{"formula": "UAu2Al(010) slab", "sg": "Pnma", "case": "a half layer of UAl termination above Au", "xc": "r²SCAN", "WF [eV]": 3.4}
{"formula": "Ag2Au3Ga2(31-1) slab", "sg": "C2/m", "case": "AuGa termination above Ag", "xc": "r²SCAN", "azimuthally averaged tensile surface stress [N/m]": 2.2}
{"formula": "cassiterite (tin dioxide)", "case": "Vac_Sn, in the growth environment that most promotes this defect", "xc": "r²SCAN with HSE06 band edges", "ΔEf(q = -4) with the Fermi energy at the VBM [eV]": 17.76}
{"formula": "Ag2NiGaF7 weberite", "xc": "r²SCAN+U", "heat of formation [eV atom⁻¹]": -2.1}